Compound & Symmetry & Theory & Average volume per atom [Å3/atom] \\
\hline
CaY$_{2}$Te$_{4}$ & P2/m & PBEsol & 33 \\